According to r2SCAN, a neutral Sc-site vacancy in SScSe (space group P2_1/c, monoclinic) (Sc-rich) has a formation enthalpy of 6.0 eV.
According to rev-vdW-DF2, ScSe3 (space group P4/ncc) has a net magnetic moment μ of 0.0 Bohr magnetons per atom.
According to HSE06, calcium ferrite-type Al2CaO4 (space group Pnma, orthorhombic) has an εs of 11.
At the r2SCAN level, a (1 0 0)-oriented Pd7Sc surface (space group Cmmm, orthorhombic) shows an electron work function of 4.9 eV.